First-principles data

According to HSE06 with spin–orbit coupling, the InGaN (In content 31.25%)/InGaN (In content 12.5%) heterojunction (substrate: ZnO(0001)) has a ΔE_c (In₀.₁₂₅Ga₀.₈₇₅N relative to In₀.₃₁₂₅Ga₀.₆₈₇₅N) of 0.456 eV, a calculated E_g(In₀.₃₁₂₅Ga₀.₆₈₇₅N) of 1.977 eV and a calculated E_g(In₀.₁₂₅Ga₀.₈₇₅N) of 2.685 eV.

According to r2SCAN+rVV10, RbNdS₂(101̄4) (R3̄m) deposited on PbTiO₃(100) (Pm3̄m) has a work of separation (WoS) of 0.82 J/m², a shortest film–substrate distance of 2.41 Å and an interface dipole potential of -0.40 eV.

According to r2SCAN with hybrid band edges, the a-Al₂Si₂O₇/4H-SiC heterojunction (remark: a learned potential made the glass) has a ΔE_v (4H-SiC relative to Al₂Si₂O₇) of 3.545 eV.

At the r2SCAN+rVV10 level, P-3m1 La2O3(0001) on Fm-3m Rh(111) (remark: an idealized interface; this method failed its lab check) shows an inverse interfacial capacitance density in the optical limit of -0.6 m²/F and an added EOT (electronic response only) of -0.2 Å.